Calculated properties

DFT (r2SCAN) run on Si (space group Fd-3m), interstitial Co at the Lomer edge dislocation, Burgers vector 1/2⟨110⟩, line along ⟨110⟩, glide plane (001), core structure: 5/7 ring, one defect per 15.4 Å of line (remark: the crystal between the cell's cores is strongly sheared) finished: distance from Co to its nearest atom (at the core, charge +1) = 2.34 Å, Löwdin charge of Co (at the core, charge +1) = 0.73 e, Hirshfeld moment of Co (at the core, charge +1) = 1.49 μB, distance of its best site from the core's centre (charge +1) = 4.2 Å, excess Voronoi volume of its best site in the clean core (charge +1) = -8.2 %
DFT-PBEsol run on aluminum (Al) (space group Fm-3m), Al-site Co impurity at the 60° dislocation (b = 1/2⟨110⟩), Burgers vector b = 1/2⟨110⟩, ξ = ⟨110⟩, glide on (111), linear defect density of 1 per 8.5 Å finished: distance from Co to its nearest atom (at the core) = 2.56 Å, Löwdin charge of Co (at the core) = 0.49 e, distance of its best site from the core's centre = 2.9 Å, excess Voronoi volume of its best site in the clean core = -2.3 %